- orthorhombic perovskite lead(II) zirconate [No. 55], interstitial N atom: DD-RSH-CAM (remark: this charge state isn't settled) N–O nearest-neighbour bond length for charge +5 1.34 angstrom, N–O nearest-neighbour bond length for charge +3 1.23 angstrom, N–O nearest-neighbour bond length for charge 0 1.34 angstrom, N–O nearest-neighbour bond length for charge -1 1.44 angstrom, N–Zr nearest-neighbour bond length for charge -3 2.12 angstrom
- cubic yttrium sesquioxide [No. 206], O self-interstitial, q = +1, point group C1: PBEsol at r2SCAN's lattice O–O bond length at the defect 1.371 angstrom
- w-aluminium nitride, Mg-Zr pair (Mg(Al)–Zr(Al)), charge -1, spin 1/2, about Cs symmetry, nucleus: Al with 4 N at 1.87 to 1.88 Å, 2.96 Å from the atom with the most spin, mean of 2 alike: HSE06 ²⁷Al quadrupolar coupling constant 2.88 MHz, EFG asymmetry parameter η 0.62, Voronoi spin population of the atom 0.018 electrons, s-orbital spin population in the atom's PAW sphere 0.002 electrons, N_d↑ − N_d↓ in the atom's PAW sphere 0.004 electrons
- first transition state in the aqueous cleavage of the Sn-O bond of Sn(OH)3-OSn(OH)2CH3 (a cluster model of a tin-oxo resist) by HF2⁻, 3 further explicit waters, etchant at 1 mol/L, a path on which the metal first binds the new group; at this point: Sn-F forms: ωB97M-V/SMD//B3LYP-D4 bond order (Wiberg) of the Sn–O linkage to the departing fragment 0.40, net atomic charge of the tin centre from intrinsic atomic orbitals 1.95 e, q_IAO(leaving O) -0.86 e, Sn-F WBO (bond being formed) 0.06